Q: What does r2SCAN give for LiCu3Cr2F12 [Cmmm]?
A: The max. atomic spin moment ms is 2.900 Bohr magnetons.

Task: estimate the PBEsol result for a freestanding sheet of MnBi2S4 (in-plane εxx = εyy = +1%).
Answer: mean nearest-neighbor separation 2.659 Å, thickness excluding van der Waals radii 9.412 Å, shortest bond length from S to its first coordination sphere 2.607 Å and distance from S to its farthest first-shell neighbor 2.697 Å

Task: estimate the PBE+D3(BJ) result for GaB3N2P2 [P3m1].
Answer: E_form -0.26 eV/atom

Q: What does PET-MAD-S 1.6 (machine-learned potential) give for LaAlSe3 [R-3c] (remark: without LO-TO splitting)?
A: The highest Γ-point phonon frequency is 318 1/cm.

Q: What does PBEsol give for Co3Cu3Sn2 [Amm2] ((001)-plane biaxial strain: -4.5%)?
A: The total magnetic moment per atom is 0.30 μ_B/atom.

Task: estimate the LDA result for InBP2 [P-4m2].
Answer: V/N 17.1 Å^3/atom

Q: What does PET-OMat-S (machine-learned potential) give for Cs2YAsSe [P-6m2] (+2.4% uniaxial strain along [11-20]) (remark: doubtful: it relaxed to a cell whose proportions differ from the given one's by over 8%; without LO-TO splitting)?
A: The highest Γ-point phonon frequency is 221 1/cm.

Q: What does SevenNet-l3i5 (machine-learned potential) give for MgZn2Te3 [Imm2]?
A: The E_form is -0.61 eV/atom.

Task: estimate the MACE-MPA-0 (machine-learned potential) result for ordered Hf0.5Zr0.5O2 [P-4m2] (-1.5% biaxial strain parallel to (001), zero out-of-plane strain).
Answer: E_strained − E_unstrained 9.475 meV atom⁻¹ and direction-averaged in-plane stress σip (positive for tension) -9.060 GPa

Task: estimate the PBE result for InGaAlP3 [P3m1] (remark: doubtful).
Answer: orientationally averaged electronic relative permittivity εr,∞ 10.02 and static refractive index n(0) averaged over directions 3.166

Q: What does PBE give for InGaO3 [I4/mcm] (at 9 gigapascals)?
A: The relative volume change is -5.559 %.

Q: What does LDA give for InGaPAs [P3m1] ((0001)-plane biaxial strain: +1.2%)?
A: The theoretical band gap Eg is 0.00 eV.

Q: What does HSE06 give for Sc2AlGaO6 [R3] ((0001)-plane biaxial strain: +3.6%)?
A: The theoretical direct gap Eg,dir is 5.338 eV.

Q: What does PBEsol give for GaNbO4 [C2/m]?
A: The average electron effective mass is 1.72 mₑ.

Q: What does PBE+U give for GdAu4Si2 [P42/mmc]?
A: The cell length a is 4.368 Å and the unit cell dimension c is 27.51 Å.

Q: What does r2SCAN give for Sc4YN5 [R-3m]?
A: The E_form is -2.14 eV/atom.

Task: estimate the LDA result for TiIrO4 [Cmmm] (+1% uniaxial strain along [001]).
Answer: DOS within ~0.2 eV of EF 0.352 states/eV per atom, E_strained − E_unstrained 1.356 meV atom⁻¹ and axial stress under uniaxial loading (tensile positive) 4.176 GPa

Task: estimate the PBEsol result for Mg6CdZnO8 [P4/mmm] (+2% uniaxial strain along [001], other dimensions held).
Answer: mean nearest-neighbor separation 2.127 Å, shortest bond length from O to its first coordination sphere 2.053 Å and distance from O to its farthest first-shell neighbor 2.323 Å

Q: What does PET-MAD-S 1.6+D3(BJ) (machine-learned potential) give for MgBr2 [P42/mnm]?
A: The V/N is 26.1 Å^3/atom.

Q: What does PBE give for Cd2Hg2S2TeSe [Pm] (ε_[001] = +1.6%, uniaxial)?
A: The distance from Se to its farthest first-shell neighbor is 2.744 Å and the mean ε_trans is -0.552 %.

Q: What does PBEsol give for 1T-Li2MnO2 (ε_[0001] = +0.5%, uniaxial)?
A: The lowest zone-centre optic mode frequency (negative when imaginary) is 157.5 1/cm.

Q: What does PBE give for AuZn2 [I4/mmm] (+2.25% [110] uniaxial strain, lateral dimensions fixed)?
A: The theoretical band gap Eg is 0.00 eV.

Q: What does PBE+D3 give for PbSi3C4 [P-43m]?
A: The harmonic average of the effective mass of holes over crystal directions is 0.629 mₑ.

Task: estimate the HSE06@PBE result for As2S2Te [I41md].
Answer: theoretical direct gap Eg,dir 1.204 eV